DFT results

compound & symmetry & theory & m*_h,a [mₑ] & hole eff. mass (c direction) [mₑ] & b-axis hole mass m_h,b [mₑ] \\
\hline
Rb2KAuO2 & Pnnm & r2SCAN+rVV10 & 11 & 14 & 22 \\